| Compound | Space group | System | Theory | Result |
|---|---|---|---|---|
| TiMoN2 | P6_3/mmc | - | r2SCAN | B_0 328 GPa |
| FeAl6Si2 | P-62m | - | r2SCAN | density ρ 3.33 g cm⁻³; decomposition energy ΔE_d (compound minus competing phases) 94 meV atom⁻¹; atomisation energy per atom 3.97 eV per atom; D(E_F) 0.19 per eV per atom |
| Y2Zn2Te (01-15) surface | R-3m | - | RPBE | RPBE ΔE_ads(*C) 1.78 eV; RPBE ΔE_ads(*O) -2.01 eV; ΔE_C* − ΔE_O* (RPBE) 3.79 eV |
| HgBeSe2 | I-42d | - | r2SCANh | calculated E_g^dir 1.92 eV; calculated band-gap energy (incl. SOC) 1.83 eV; density ρ 6.86 g cm⁻³; decomposition energy ΔE_d (compound minus competing phases) 26 meV atom⁻¹ |
| α-PdBi2 | C2/m | point defect H_i | r2SCAN | single-atom hydrogen binding energy in the host -0.61 eV; partial atomic volume of a single added H atom 5.8 Å³; ΔM_tot of the cell on adding one H atom 0.00 μB |
| Sr2LaGaO5 | Fmmm | - | HSE06 | calculated E_g^dir 5.06 eV; calculated band-gap energy (incl. SOC) 5.04 eV; density ρ 5.84 g cm⁻³; decomposition energy ΔE_d (compound minus competing phases) 25 meV atom⁻¹ |
| Rb2GeTeO6 | R3 | - | r2SCAN+rVV10 | E_form -1.67 eV per atom |
| Mg2Pd5Sn | Pbam | (001) surface | r2SCAN | γ_surf 1.44 J/m2 |